Simulation summary

According to TASK on r²SCAN+rVV10 geometries, γ-InSe (R3m) with 3.12 % of the Se atoms substituted by As, i.e. 5.3×10²⁰ As per cm³ (layered bulk, q = 0 dopants in a periodic supercell, site adjacent to 3 In on the −z side of its layer, cell fixed at the host r2SCAN+rVV10 lattice, dopant site 3m, spin-orbit coupling not included) (remark: not checked against measurements; another form is close in energy, and other methods may prefer it) has a band-unfolding weight on the Fermi surface of 67 %, an arsenic admixture in the band at the Fermi energy of 15 % and a projected weight of the undoped band on the atom to be replaced, at the Fermi surface of 2.3 %. According to ωB97M-V//r²SCAN+rVV10, the reaction PH3(g) + Cl* → PH2* + HCl(g) (exchange with a surface group; the molecule's H atom bonds to the surface group's Cl atom, and the rest of the molecule stays on the surface) at a surface Al atom on otherwise clean AlSb(110) (a neighbouring Sb bears H, 1.61 nm² cell) (remark: not checked against measurements; no saddle was found) has an activation barrier relative to the adsorbed state of 2.28 eV. At the r²SCAN with semicore states level, an O atom (bonded to 1 In and 2 Ga at 1.82 to 2.07 Å) in amorphous indium-gallium oxide (1:1 In:Ga) (pristine, quenched model 5) (remark: such values missed their lab check; a learned potential made the glass) shows a ¹⁷O quadrupole coupling C_Q (eQV_zz/h) of 4.81 MHz. At the r²SCAN on HSE06 geometries level, Pd on Al's site in alpha-Al2O3 in R-3c (charge -1, spin 1, about C3 symmetry) shows a spin population summed over all Al atoms of 0.00 electrons, a spin population summed over all O atoms of 0.66 electrons and a spin population summed over all Pd atoms of 1.34 electrons. At the DFT-r2SCAN level, an extra S atom in amorphous Ru50Ta50 (in one cell, at the most stable site, with nearby atoms Ru 2.26, Ru 2.27, Ru 2.36, Ta 2.36, Ta 2.52, Ta 2.53, Ru 2.63 Å away, without zero-point energy) (remark: not checked against measurements; a learned potential made the glass) shows an incorporation energy per atom at the most stable site (triplet S2 gas reference) of -1.66 eV. At the DD-r²SCAN level, a nearest-neighbor N(O)–Y(Hf) pair in hafnon (hafnium(IV) silicate) (most stable geometry for each charge state) (remark: the supercell may bias an open shell's anisotropy; not checked against measurements) shows a slope of the defect formation energy versus biaxial strain in the (001) plane (tensile positive) for charge state 0 of -242 meV/%, a lowest slope of formation energy vs. tensile strain among defect orientations, uniaxial stress along [100], charge 0 of -156 meV/% and a rate of change of the formation energy with uniaxial-stress tensile strain along [100], q = 0, highest value over orientations of -74 meV/%. At the DD-r²SCAN level, a nearest-neighbor Be(Ga)–Mn(Ga) pair in wurtzite gallium mononitride in No. 186 (most stable geometry for each charge state) (remark: its two charges lie on unlike sites or axes; not checked against measurements) shows a (0/-) thermodynamic transition level above the valence band edge of 1.54 eV, a linear pressure coefficient of ε(0/-1) − E_VBM of 13 meV/GPa and a pressure coefficient of E_C − ε(0/-1) of 24 meV/GPa. According to DFT-r2SCAN, a free-standing 3.04 nm thick (111) film of ZrN in Fm-3m (23 atomic layers, both faces Zr-terminated, 300 K, current along [10-1], by projection on atomic spheres) (remark: magnetic here, unlike the bulk, perhaps spuriously; functionals differ widely on its moments) has a layer-resolved ballistic conductance fraction (layer 1 from the top, Zr plane) of 8.8 %, a layer-resolved ballistic conductance fraction (layer 2 from the top, N plane) of 1.0 %, a layer-resolved ballistic conductance fraction (layer 3 from the top, Zr plane) of 3.9 %, a layer-resolved ballistic conductance fraction (layer 4 from the top, N plane) of 1.3 %, a layer-resolved ballistic conductance fraction (layer 5 from the top, Zr plane) of 7.7 % and a layer-resolved ballistic conductance fraction (layer 6 from the top, N plane) of 1.6 %. At the r²SCAN+rVV10 level, N,H-codoped polar orthorhombic HfO2 (Pca2_1) with N on 1.56% and H on 1.56% of the anion sites (variable-cell relaxation to zero stress, Hf32O62NH supercell) shows an average Bader charge of Hf of 2.72 e, an average Bader charge of O of -1.37 e, an average Bader charge of N of -1.75 e and an average Bader charge of H of -0.65 e. At the DFT-r2SCAN level, diamond (Fd-3m) with Si_C defects at a concentration of 5.5×10²¹ cm⁻³ (site fraction 3.12%) (neutral dopants arranged periodically, fixed undoped r2SCAN cell, without spin-orbit interaction) (remark: not checked against measurements) shows a ΔE_V on doping (host-core aligned) of 0.215 eV, a valence-band-edge spectral weight after doping of 91 %, a fraction of the valence band edge state on silicon of 5.7 %, a shift of the conduction band minimum on doping, referenced to the host atomic cores of -0.076 eV, an unfolded spectral weight of the conduction band minimum of 95 % and a Si character of the CBM of 8.6 %. According to DFT-r2SCAN, Zn diffusion along the coincidence interface of Cu(111) with O-terminated α-quartz SiO2(0001) (matched at 4:1 surface cells, rotated by 0°, SiO2 strained by 2.8% and 2.8%) (remark: this method missed its lab check; an idealized interface; may depend on the cell's width) has a barrier to zinc migration by an interstitial or interstitialcy mechanism along [-101] of 0.78 eV and a barrier to zinc migration by an interstitial or interstitialcy mechanism along [1-21] of 0.78 eV. According to RPBE//rev-vdW-DF2, the surface reaction NbCl5_ad → NbCl4_ad + Cl_ad on Si-terminated NbSi2(10-12) in the presence of 16.9 coadsorbed Nb per nm² (in-plane cell area 1.53 nm²) (remark: the surface itself rearranges; counts from the reactant's rearranged layer; the top may be too high, as its layer is in a higher form than the reactant's; the layer is metastable; only an estimate, as no saddle converged) has a transition-state energy relative to the gas-phase reactant of -4.58 eV. According to DD-PBE0 on HSE06 geometries, a nearest-neighbor Si(N)–Ti(Si) pair in β-trisilicon tetranitride (charge 0, spin 1/2, on the N site with 3 Si at a mean 1.73 Å, about Cs symmetry, nucleus: Si with 4 N at 1.71 to 1.75 Å, 3.62 Å from the atom with the most spin, mean of 2 alike) has a site spin magnetisation (Voronoi-cell integration) of 0.002 electrons. At the optB88-vdW//rev-vdW-DF2 level, the reaction AlH(CH3)2Cl* → AlH(CH3)2* + Cl* on Al/Cu-terminated η2-CuAl(001) (axes b < c < a) (remark: the same calculation in rev-vdW-DF2 missed its lab check) shows an activation barrier relative to the adsorbed reactant of 0.33 eV. According to transition-state theory on r²SCAN+rVV10, one Kr atom in amorphous Ta2O5 (at one cell's bottleneck, in a ring of 6 Ta and 6 O atoms, centred 1.27 Å from the nearest atom of the undisturbed glass, closest contact Kr to O 2.65 Å) (remark: not checked against measurements; a learned potential made the glass; bonds of the glass change; uncertain by an order of magnitude or more; a real film may be far more permeable) has a log10 P at 25 °C for that cell (dilute-gas permeability P in mol/(m·s·Pa)) of -79.9, a log10 P at 200 °C for that cell (dilute-gas permeability P in mol/(m·s·Pa)) of -55.8 and a log10 P at 400 °C for that cell (dilute-gas permeability P in mol/(m·s·Pa)) of -43.5. According to RPBE, an indium adatom on aluminum (100) (remark: the same calculation in r2SCAN+rVV10 missed its lab check on metal adatoms) has an adatom adsorption energy E_ads (gas-phase atom as zero, negative if bound) of -2.188 eV. At the r²SCAN+rVV10 level, a shorted thin-film capacitor of wurtzite-structured Ga0.67Sc0.33N(0001) with Hf-terminated HfN(111) as top and bottom electrodes (8 cation planes thick, ordered alloy with zigzag chains of the rarer cation, rock-salt HfN strained to fit the film, single domain, at the interface that the polarization points toward) (remark: not checked against measurements; an interface reacted) shows a N_contacts/A for Sc(film)–Hf(electrode) of 10.6 per nm², a minimum distance between Sc in the film and Hf in the electrode of 3.55 angstrom and a mean separation of film Sc and electrode Hf atoms in contact across the interface of 3.59 angstrom. At the r²SCAN on HSE06 geometries level, a nearest-neighbor Ca(Al)–Zr(Al) pair in wurtzite aluminium nitride in No. 186 (charge -1, spin 1/2, about Cs symmetry, nucleus: N with 3 Al at 1.88 Å and 1 Zr at 2.15 Å, 2.15 Å from the atom with the most spin) shows a ¹⁴N quadrupole coupling constant e²qQ/h of -0.78 MHz and a site spin magnetisation (Voronoi-cell integration) of 0.049 electrons. At the PBEsol on HSE06 geometries level, the point defect Rh(C) in carbon in No. 227 (charge 0, spin 1/2, about C3v symmetry, nucleus: Rh with 12 C at 1.83 to 2.57 Å, part of the defect, 1.83 Å from the atom with the most spin) shows a site spin magnetisation (Voronoi-cell integration) of 0.265 electrons. According to transition-state theory with Eckart tunneling on ωB97M-V//ωB97X-D3(BJ), the gas-phase protolysis Ga(C2H5)(NH2)2 + NH3 → Ga(NH2)3 + C2H6 (remark: this method missed its lab check on rates) has a decadic logarithm of the fraction of reactive collisions in the infinite-pressure limit at 100 °C of -19.2, a decadic logarithm of the fraction of reactive collisions in the infinite-pressure limit at 200 °C of -16.4, a decadic logarithm of the fraction of reactive collisions in the infinite-pressure limit at 300 °C of -14.3 and a decadic logarithm of the fraction of reactive collisions in the infinite-pressure limit at 400 °C of -12.9. According to DFT-PBEsol, the band of the O-H stretch of weakly hydrogen-bonded OH bonded to Si (the lower in wavenumber of 2 such; one mode per cell) at the reacting site after the step O-Hf(C5H5)(OH)2* + H2O → O-Hf(OH)3* + CpH (earlier: HfCp(NMe2)3 binds at O-H and loses NMe2 as HNMe2, then H2O replaces the grafted group's NMe2 with OH, releasing HNMe2 (twice)) on low-cristobalite SiO2(101) (single-silanol coverage: 4.9 nm⁻²) (in-plane cell area of 1.6 nm²) (remark: such values missed their lab check in r2SCAN+rVV10; the product may have lower forms) has a harmonic frequency ω of 3517 cm-1. According to PBE0-D3(BJ)//ωB97X-D3(BJ), the gas-phase dissociative ionization e⁻ + BH2(NiPr2) → BH2 + NiPr2⁺ (rearranged) + 2 e⁻ (remark: not checked against measurements) has a 0 K thermochemical limit for the reaction of 10.07 eV. At the RPBE//r²SCAN+rVV10 level, the reaction O-H* + Sn(OMe)4 → O-Sn(OMe)3* + MeOH (first ligand exchange) on OH-terminated β-Ga2O3(010) with 5.8 terminal OH/nm² plus 5.8 bridging OH/nm² (A = 1.37 nm² per surface cell) (remark: r2SCAN+rVV10 missed its lab check on barriers; a higher saddle may lie on the way; other bonds change too) shows an activation barrier relative to the adsorbed state of 0.39 eV. According to DFT-HSE06, Ca on Al's site in Al2SbAs in P-4m2 (an ordered alloy) (remark: spin-orbit coupling matters here, and is left out; not converged with the cell's size; a lower state may be missing; a charge may not be stable; not checked against measurements) has a (+/0) thermodynamic transition level above the valence band edge of 0.07 eV and a (+/0) thermodynamic transition level below the conduction band edge of 1.27 eV. According to HSE06 on r²SCAN geometries, an O atom (bonded to 2 In and 2 Zn; 2.80 Å from the defect) at an O vacancy holding two H (charge +2; as one H on metal and a hydroxyl; the missing O was bonded to 2 In and 1 Zn; nearest metals Zn at 1.9 Å, In at 2.0 Å, In at 2.0 Å, In at 3.2 Å and Zn at 3.9 Å) in amorphous indium-zinc oxide (1:2 In:Zn) (remark: such values missed their lab check; a learned potential made the glass) has a ¹⁷O quadrupole coupling C_Q (eQV_zz/h) of 2.99 MHz. At the rev-vdW-DF2 level, the band of the antisymmetric Si-H stretch of SiH3 bonded to Ge (one mode per cell) at the reacting site after the step Si2H6(g) → SiH3* + SiH3* (at two bonded surface atoms (bare Si and bare Ge)) on Si(110) surface with all other sites capped by H (in-plane cell area of 1.3 nm²) (remark: the product may have lower forms) shows a harmonic frequency ω of 2139 cm-1. According to LAK with a full core hole on r²SCAN geometries, an O atom (neighbours Ga at 1.80 Å (which has 4 O), Zn at 1.91 Å (4 O), Zn at 1.95 Å (5 O)) in amorphous gallium-zinc oxide (1:1 Ga:Zn) (defect-free, melt-quenched sample 6, broadened by 1 eV, energy scale aligned to the experimental peak of ZnO) (remark: such values missed their lab check; a learned potential made the glass) has a X-ray absorption onset E_onset at the O K edge (0.25 Mb criterion) of 532.01 eV, an O K-edge XAS intensity-weighted average energy (IWAE, 528–548 eV) of 538.65 eV, an O K-edge XANES peak energy (peak 1 of 3) of 535.0 eV, a position of the 2nd of 3 oxygen K-edge absorption peaks of 541.0 eV and an oxygen K-edge NEXAFS peak position (3rd peak out of 3) of 545.9 eV. According to DFT-r2SCAN, N on O's site near the interface of Al2O3 on Al0.25Ga0.75N(0001) (1.7 Å into the amorphous Al2O3 from interface 2, the N face, (000-1), of Al0.25Ga0.75N against Al2O3, at a site bonded to 3 Al) (remark: one site in one model; the defect moves or rebonds away from this site; the same calculation in HSE06 missed its lab check) has a (0/-1) charge transition level above the VBM of Al0.25Ga0.75N of 0.78 eV. At the HSE06 + transition-state theory with r²SCAN prefactors level, H interstitial in amorphous Ga-Zn-O (Ga:Zn = 2:1) (structure 8, 168 atoms per cell) (remark: a learned potential made the glass; the activation energy is too high, to judge by measurements) shows a log10 of the defect diffusion coefficient in cm²/s for charge state +1 at 300 °C of -12.0. According to one-shot HSE06 on r²SCAN+rVV10 orbitals and geometries, a free-standing HfO2 slab (parent phase: non-polar orthorhombic Pbcn, orientation: (100), cation layers: 6) (indices based on a 4.9 × 5.7 × 5.2 Å unit cell, -3% in-plane biaxial strain, no adsorbates) (remark: this method missed its lab check; it may have no barrier to the lower form; only metastable; the k-mesh can miss a band edge) has an IP (bulk VBM, higher-vacuum-level side) of 9.04 eV and an ionisation energy from the bulk band edge (face with the lower vacuum level) of 8.80 eV. According to DFT-HSE06, the point defect Pd(i) in gamma-indium(II) selenide in No. 160 (remark: a lower state may be missing; less sure for a partly filled d or f shell; this method missed its lab check) has a (+/0) thermodynamic transition level above the valence band edge of 0.12 eV and a (+/0) thermodynamic transition level below the conduction band edge of 1.03 eV. At the LAK on r²SCAN geometries level, an O atom (bonded to 2 Ga and 1 Zn; 2.88 Å from the defect) at interstitial H (charge -1; as a hydroxyl; nearest metals Ga at 2.3 Å, Zn at 2.5 Å, Zn at 3.0 Å, In at 3.2 Å and Zn at 3.4 Å) in In-Ga-Zn oxide (amorphous, 1:3:2 metal atomic ratio) (remark: such values missed their lab check; a learned potential made the glass; metals trap two of the electrons, and in HSE06 such forms are almost never as stable as charge +1) shows a ¹⁷O quadrupole coupling C_Q (eQV_zz/h) of 4.60 MHz.